First-principles data

crystal & space group & functional & remark & top zone-centre optical mode [cm-1] \\
\hline
Zr4N & Cmce & PBEsol & without LO-TO splitting & 547 \\
InGa3Se4 & Cm & SevenNet-l3i5+D3(BJ) (machine-learned potential) & without LO-TO splitting & 272 \\
Ti2GeN & No. 166 & PET-OMat-S (machine-learned potential) & without LO-TO splitting & 575 \\
Fe2Nb2O7 & No. 12 & PBEsol & without LO-TO splitting & 863 \\
EuZnSbF & No. 129 & SevenNet-0 (machine-learned potential) & without LO-TO splitting & 220 \\
Sc3AsTe2 & No. 15 & PET-OMAD-S (machine-learned potential) & without LO-TO splitting & 251 \\
MoPt2SiGe2 & No. 26 & PET-OMAD-S (machine-learned potential) & without LO-TO splitting & 391 \\
Nb6Mo5Rh & Immm & PET-OMat-S (machine-learned potential) & without LO-TO splitting & 244 \\
CdGa2HfO6 & P-3m1 & MACE-MPA-0 (machine-learned potential) & without LO-TO splitting & 691 \\
La3Bi7 & No. 65 & PBEsol & without LO-TO splitting & 114 \\
Hf2Co3Ge & No. 194 & MACE-MPA-0 (machine-learned potential) & without LO-TO splitting & 286 \\
LaYCo2 & No. 38 & PET-OMat-S (machine-learned potential) & without LO-TO splitting & 211 \\